| Formula | Case | Theory | Remark | Formation energy of the inserted nitrogen atom relative to N$_{2}$ at 0 K, uncorrected [eV] |
|---|---|---|---|---|
| short-circuited Pt(111)/wurtzite Al$_{0.67}$Sc$_{0.33}$N(0001)/Pt(111) capacitor | 8 cation planes thick, ordered alloy with zigzag chains of the rarer cation, fcc Pt strained to fit the film, abrupt single-domain model, polarized from bottom to top, with one added N atom in the layer of cation plane 2 from the bottom, one per 55 Å², neutral cell | LDA on r²SCAN+rVV10 geometries | not checked against measurements | 2.11 |